Calculated properties

formula; case; functional; remark; surface-normal component of the infrared intensity per cell [km/mol]
α-cristobalite SiO2(101) with a single-silanol density of 4.9 nm⁻²; "band of the Hf-S stretch of SH bonded to Hf (mixed with the torsion of SH bonded to Hf; one mode per cell) at the reacting site after the step O-HfBr3* + H2S → O-HfBr2(SH)* + HBr (earlier: HfBr4 binds at O-H and loses Br as HBr), supercell cross-section 1.6 nm²"; rev-vdW-DF2; "not checked against measurements; the product may have lower forms; less sure, as it couples to atoms that were held"; 0.0